Calculated properties

PET-OMAD-S (machine-learned potential) run on La2Pd2ZnSn (space group Pc), -2.4% biaxial strain in the (100) plane finished: strain energy = 7.351 meV atom⁻¹, average in-plane stress (tensile positive) = -2.237 GPa
PET-OMat-S (machine-learned potential) run on LaYPt4Ga4 (space group No. 99), +1% biaxial strain in the (001) plane finished: strain energy = 0.541 meV atom⁻¹, average in-plane stress (tensile positive) = 0.426 GPa
PET-OMat-S+D3(BJ) (machine-learned potential) run on WSeTe (space group P-6m2), +3% biaxial strain in the (0001) plane finished: strain energy = 22.92 meV atom⁻¹, average in-plane stress (tensile positive) = 5.230 GPa
MACE-MPA-0 (machine-learned potential) run on Sc4InN5 (space group R-3m), -1.6% biaxial strain in the (0001) plane finished: strain energy = 8.989 meV atom⁻¹, average in-plane stress (tensile positive) = -7.823 GPa
rigid-ion Morse (force field) run on ZnO (space group F-43m), +0.8% uniaxial strain along [111] finished: strain energy = 0.424 meV atom⁻¹, longitudinal stress in uniaxial tension (+) or compression (−) = 1.479 GPa
LDA run on ZrPCl (space group No. 156), +2.4% biaxial strain in the (0001) plane finished: strain energy = 9.946 meV atom⁻¹, average in-plane stress (tensile positive) = 2.899 GPa
PET-OMat-S+D3(BJ) (machine-learned potential) run on SiGe (space group No. 156), +1% uniaxial strain along [1-100], other dimensions held finished: strain energy = 1.036 meV atom⁻¹, longitudinal stress in uniaxial tension (+) or compression (−) = 1.506 GPa
PET-OMat-S (machine-learned potential) run on CrNbS4 (space group No. 65), -1.5% biaxial strain in the (001) plane finished: strain energy = 4.559 meV atom⁻¹, average in-plane stress (tensile positive) = -2.581 GPa
MACE-MPA-0 (machine-learned potential) run on MnTe (space group No. 63), -2% uniaxial strain along [010] (remark: doubtful: it relaxed to a cell whose proportions differ from the given one's by over 8%) finished: strain energy = 1.373 meV atom⁻¹, longitudinal stress in uniaxial tension (+) or compression (−) = -0.921 GPa
GFN1-xTB (tight binding) run on Bi4Te3SSe2 (space group Pm), -3% uniaxial strain along [001] finished: strain energy = 2.245 meV atom⁻¹, longitudinal stress in uniaxial tension (+) or compression (−) = -0.876 GPa
MACE-MPA-0 (machine-learned potential) run on LuMnHg2 (space group No. 123), +2% biaxial strain in the (100) plane finished: strain energy = 4.132 meV atom⁻¹, average in-plane stress (tensile positive) = 1.611 GPa
LDA run on Al3As2Sb (space group No. 44), +0.8% uniaxial strain along [100] finished: strain energy = 0.487 meV atom⁻¹, longitudinal stress in uniaxial tension (+) or compression (−) = 0.803 GPa
CHGNet 0.3.0 (machine-learned potential) run on 39R-SiC, +2.25% uniaxial strain along [0001], other dimensions held finished: strain energy = 5.004 meV atom⁻¹, longitudinal stress in uniaxial tension (+) or compression (−) = 6.593 GPa
LDA run on α-cristobalite GeO2 (space group No. 92), -2.4% biaxial strain in the (001) plane, other dimensions held finished: strain energy = 2.053 meV atom⁻¹, average in-plane stress (tensile positive) = -1.060 GPa
MACE-MPA-0 (machine-learned potential) run on Hf4SeS3Te4, sheet, +1% biaxial strain in its plane finished: strain energy = 1.592 meV atom⁻¹, average in-plane stress σ_2D (+ tensile, − compressive) = 0.586 N/m
PET-OMat-S (machine-learned potential) run on bcc Fe (space group No. 229), +1% biaxial strain in the (001) plane finished: strain energy = 1.615 meV atom⁻¹, average in-plane stress (tensile positive) = 2.213 GPa
LDA run on MgCdZnO3 (space group No. 8), +3% uniaxial strain along [001] finished: strain energy = 1.667 meV atom⁻¹, longitudinal stress in uniaxial tension (+) or compression (−) = 1.499 GPa
PET-OMAD-S (machine-learned potential) run on AlVSe4, sheet, +1.5% biaxial strain in its plane finished: strain energy = 3.184 meV atom⁻¹, average in-plane stress σ_2D (+ tensile, − compressive) = 0.976 N/m
MACE-MPA-0+D3(BJ) (machine-learned potential) run on Sn5O6 (space group P21/c), -1% uniaxial strain along [001] finished: strain energy = 0.335 meV atom⁻¹, longitudinal stress in uniaxial tension (+) or compression (−) = -0.604 GPa
SevenNet-l3i5 (machine-learned potential) run on Bi4PO4I (space group No. 12), -0.75% biaxial strain in the (001) plane finished: strain energy = 0.794 meV atom⁻¹, average in-plane stress (tensile positive) = -0.827 GPa
PBEsol run on Pb3SnTi2O9 (space group No. 99), -1.5% biaxial strain in the (001) plane, other dimensions held finished: strain energy = 7.445 meV atom⁻¹, average in-plane stress (tensile positive) = -5.924 GPa
PET-OMat-S (machine-learned potential) run on AuScO2 (space group No. 194), +3% biaxial strain in the (0001) plane finished: strain energy = 14.22 meV atom⁻¹, average in-plane stress (tensile positive) = 5.166 GPa
PET-OMAD-S+D3(BJ) (machine-learned potential) run on Li4AlGa3O8 (space group No. 1), -2.4% biaxial strain in the (001) plane finished: strain energy = 5.842 meV atom⁻¹, average in-plane stress (tensile positive) = -3.590 GPa
Tersoff (force field) run on Ge3Si7 (space group R3m), -0.8% biaxial strain in the (010) plane finished: strain energy = 1.609 meV atom⁻¹, average in-plane stress (tensile positive) = -1.573 GPa